First-principles data

According to r²SCAN ΔSCF on r²SCAN+rVV10 geometries, a Ru atom (bonded to H and 6 C, and to 3 Ru of the surface) of intact adsorbed RuCp2 on bare (0001)-oriented ruthenium surface (at a coverage of 0.99/nm²) (remark: not checked against measurements; partly dissociated, with a bond stretched by over 18%; less sure for a transition metal in a compound) has a core-level Ru 3d5/2 binding-energy shift (relative to Ru bonded to 10 C in gaseous RuCp2, after adding the adsorbate-free surface's work function) of -0.81 eV, an initial-state part of the Ru 3d5/2 shift (relative to Ru bonded to 10 C in gaseous RuCp2, after adding the adsorbate-free surface's work function) of 2.40 eV and a final-state (screening) part of the Ru 3d5/2 shift (relative to Ru bonded to 10 C in gaseous RuCp2, after adding the adsorbate-free surface's work function) of -3.21 eV. According to HSE06 ΔSCF on r²SCAN+rVV10 geometries, a Ru atom (in O4Ru; bonded to 4 O) of reacted RuO4 (inserted into a surface bond) on (2×1)-reconstructed Ge(100) surface with each dimer atom capped by one Cl (at a coverage of 0.78/nm²) (remark: not checked against measurements; other products may be lower; less sure, as electrons probably drifted into a level that the hole pulls down; less sure for a transition metal in a compound) has a ΔBE(Ru 3d5/2) vs. gas-phase RuO4 (reference Ru bonded to 4 O) of -7.45 eV.